DFT results

Calculations on Ag₂AsNi₃ [R-3m] with DFT-PBEsol (remark: without LO-TO splitting) yield an ω_max(Γ) of 343 1/cm.